{"compound": "ordered Mg0.4Cd0.6Se", "space_group": "I-4m2, no. 119", "method": "LDA", "calculated electronic band gap [eV]": 1.1}